compound; system; method; remark; result
non-crystalline InGaZnO4 formed by cooling at 3 kelvin per picosecond; "O atom (neighbours Ga at 1.88 Å (which has 4 O), Zn at 1.93 Å (4 O), Zn at 2.08 Å (4 O), Zn at 2.11 Å (4 O); 2.5 Å from the defect) at an O vacancy (charge +2; the missing O was bonded to 1 In, 1 Ga and 2 Zn; nearest metals Zn at 2.1 Å, In at 2.2 Å, Zn at 2.3 Å, Ga at 2.6 Å and Ga at 3.6 Å)"; r²SCAN; "not checked against measurements; a learned potential made the glass; includes a lasting rearrangement of the glass; without the cell's charged background, about 0.2 eV higher per unit of positive charge; with the core hole its sign may differ"; "O 1s XPS binding energy shift (initial-state approximation) referenced to the mean of all O sites in the defect-free film 0.15 eV; defect-induced initial-state shift in the O 1s binding energy of the same atom 0.59 eV"
reaction SiI* → I* + Si* on Si-terminated MnP-type RhSi(011) (axes b < a < c); -; optB88-vdW//rev-vdW-DF2; the same calculation in rev-vdW-DF2 missed its lab check; activation barrier relative to the adsorbed reactant 0.15 eV
[Zn(CHN4)(H2O)5]+ in water; "octahedral, singlet, ligand bound by 1 ring N; ligand, in any protonation state: tetrazolate"; ωB97M-V/SMD//B3LYP-D4 with no outer waters; -; "HOMO energy -10.400 eV; lowest unoccupied molecular orbital (LUMO) energy (state may be diffuse) 0.433 eV; gas-to-solution transfer energy (continuum solvent model) -412.9 kJ/mol; dipole moment relative to the centre of mass 20.63 D"
gaseous W(PH3); name: (phosphine)tungsten; B2GP-PLYP-D3(BJ)//ωB97X-D3(BJ); "not checked against measurements; includes a large, rough spin-orbit shift; a ground state's spin is unsure; the neutral has a lower form"; "vertical ionization potential 6.10 eV; AIE 6.08 eV"